Simulation summary

crystal; system; method; remark; Ga 2p core-level shift (CLS) from the mean Ga binding energy in the pristine film [eV]
amorphous InGaZnO4 (cooled at 270 K/ps); "Ga atom (neighbours O at 1.91, 1.93, 2.05, 2.10 and 2.12 Å; H at 1.76 Å; nearest metal Ga at 2.99 Å; 1.76 Å from the defect) at an O vacancy holding one H (charge -1; as H on metal; the missing O was bonded to 2 In and 1 Ga; nearest metals Zn at 1.5 Å, In at 1.9 Å, Zn at 2.1 Å, Zn at 2.6 Å and Ga at 3.0 Å)"; HSE06 ΔSCF on r2SCAN geometries; "not checked against measurements; a learned potential made the glass; metals trap two of the electrons, and in HSE06 such forms are almost never as stable as charge +1; includes a lasting rearrangement of the glass; without the cell's charged background, about 0.2 eV higher per unit of positive charge"; 0.01